With r2SCAN, we obtain for NiIr<sub>2</sub>Zn<sub>3</sub> (Cmmm, No. 65) an electronic density of states at the Fermi level N(E<sub>F</sub>) of 0.40 per eV per atom.